When the (11-20) surface of InGaAlAs3 in #156 (8.2 Å slab) is calculated with rSCAN, the EA is 3.97 eV.